formula & symmetry & functional & formation energy [eV/atom] \\
\hline
V2SiO5 & P-1 & r2SCAN & -2.77 \\
boron subarsenide & R-3m, #166 & r2SCAN+rVV10 & -0.21 \\
ZrPt$_2$Cu & P4/mmm, #123 & r2SCAN & -0.74 \\
ZnAl2Se4 & Fd-3m & r2SCAN & -0.95 \\
ZrRhCu$_2$ & I4/mmm, #139 & r2SCAN+rVV10 & -0.44 \\
Ba$_4$In$_6$O$_{13}$ & Iba2, #45 & r2SCAN & -2.20 \\
BaPd$_5$ & P6/mmm, #191 & r2SCAN & -0.36 \\
Ta$_4$W & I4/m, #87 & PBEsol & -0.05 \\
GaZr$_3$N$_4$ & Pm-3m, #221 & r2SCAN & -1.39 \\
TiSn$_2$O$_4$ & P4$_2$/mbc, #135 & r2SCAN+U & -2.24 \\
Li$_4$FeSi$_2$O$_7$ & Cc, #9 & r2SCAN+U & -2.61 \\
NiTaO3 & P-1 & r2SCAN+U & -2.23 \\